First-principles data

Q: What does AM05 give for Zn2CdHg2Se2Te3 [Cm, no. 8] (remark: doubtful: it includes the strain energy of another functional's geometry)?
A: The E_mix (ref. Cd3Hg2Se2Te3 and Zn3Hg2Se2Te3, both Cm) is 0.870 meV per atom.

Task: estimate the OFR2 result for ZnCd2Hg2Se2Te3 [Cm, no. 8] (remark: doubtful: it includes the strain energy of another functional's geometry).
Answer: E_mix (ref. Cd3Hg2Se2Te3 and Zn3Hg2Se2Te3, both Cm) 2.857 meV per atom